Simulation summary

BaCaMn₄As₄ in Pm, No. 6, biaxial ε_∥ = +1%, (001) plane / r2SCAN / magnetic moment per atom: 0.00 μ_B/atom
FeIr₂ in C2/m, No. 12, 120° spiral magnetic order / LDA / magnetic moment per atom: 0.00 μ_B/atom
NbCo₃ in Fm-3m, No. 225, at the lattice parameters of NbCu₃ / HSE06 / magnetic moment per atom: 1.24 μ_B/atom [measured: unstrained NbCo3 (C15, Fd-3m): saturation moment per atom 0.128 μB]
Ag₂CoSnS₄ in I-4, No. 82, biaxial ε_∥ = +1%, (001) plane / PBEsol / magnetic moment per atom: 0.00 μ_B/atom
Co₃Pt₄Cu₅ in P3m1, No. 156 / HSE06 (remark: doubtful: the cell isn't fully relaxed) / magnetic moment per atom: 0.50 μ_B/atom
GdSiO in C2/m, No. 12 / HISS / magnetic moment per atom: 0.00 μ_B/atom
V₂Cu₃Pd₃ in Fmmm, No. 69 / optB88-vdW / magnetic moment per atom: 0.66 μ_B/atom
CrMn₂Co in Fm-3m, No. 225 / r2SCAN / magnetic moment per atom: 2.80 μ_B/atom
Mn₂FePtNi₂ in P3m1, No. 156 / PBEsol / magnetic moment per atom: 1.79 μ_B/atom
Co₃Ga in Cmcm, No. 63, ferromagnetic / r2SCAN / magnetic moment per atom: 1.19 μ_B/atom
CsCl-type PuSe / mBEEF / magnetic moment per atom: 3.00 μ_B/atom
Tl₄MnSnF₁₂ in R-3m, No. 166, P = 6 GPa / r2SCAN / magnetic moment per atom: 0.17 μ_B/atom
Np₃Tl in Pm-3m, No. 221 / HISS / magnetic moment per atom: 3.59 μ_B/atom
TlMnBr₃ in Pm-3m, No. 221, at the lattice parameters of TlMnCl₃ / LDA / magnetic moment per atom: 0.00 μ_B/atom
CoRhNi10 in I4/mmm, +0.75% shear strain between [001] and [110] / PBEsol / magnetic moment per atom: 0.75 μ_B/atom
CrRuP in Pnma, No. 62, P = 7.5 GPa / r2SCAN / magnetic moment per atom: 0.00 μ_B/atom
FeCu9Zn2 in P4/mmm / PBEsol / magnetic moment per atom: 0.25 μ_B/atom
WMnGaC in P-6m2 / rev-vdW-DF2 / magnetic moment per atom: 0.34 μ_B/atom
FeCo₃Ni₂ in Amm2, No. 38 / LDA / magnetic moment per atom: 1.33 μ_B/atom
FeSnPb in Ima2, No. 46, antiferromagnetic order between adjacent (001) planes / r2SCAN / magnetic moment per atom: 0.00 μ_B/atom
ZrFe₂Sn in Fm-3m, No. 225, at the lattice parameters of ZrRu₂Sn / r2SCAN / magnetic moment per atom: 1.07 μ_B/atom
TaFe3 in Fm-3m / r2SCAN / magnetic moment per atom: 1.44 μ_B/atom
Ti2CoPt2CuAl2 in P-4m2, +3% shear strain between [001] and [100] / PBEsol (remark: not the ground state) / magnetic moment per atom: 0.23 μ_B/atom
Mn₅FePt₂Ni₈ in P-1, No. 2 / LDA / magnetic moment per atom: 1.27 μ_B/atom
Mn₂IrNi₃Ga₂ in P-4m2, No. 115 / HSE06 / magnetic moment per atom: 1.14 μ_B/atom
Ir₂Co₃PtAl₂ in Pmmm, No. 47, biaxial ε_∥ = -0.5%, (001) plane / HSE06 / magnetic moment per atom: 0.88 μ_B/atom
MnFeCoPt in I-4m2, on the lattice of MnFeCoNi / PBEsol / magnetic moment per atom: 0.51 μ_B/atom
CaCu₃O₄ in Cmmm, No. 65 / r²SCAN+D3(BJ) / magnetic moment per atom: 0.12 μ_B/atom
Fe₅Si in Cmmm, No. 65 / MVS / magnetic moment per atom: 2.05 μ_B/atom
Ti₂NbVO₈ in P2/m, No. 10, (001)-plane biaxial strain: +1.5%, cell clamped out of plane / r2SCAN / magnetic moment per atom: 0.17 μ_B/atom
Fe₂Si in P-3m1, No. 164, biaxial ε_∥ = +0.5%, (0001) plane / HSE06 / magnetic moment per atom: 1.47 μ_B/atom
Ni2Mn in P-3m1 / r2SCAN (remark: not the ground state) / magnetic moment per atom: 1.68 μ_B/atom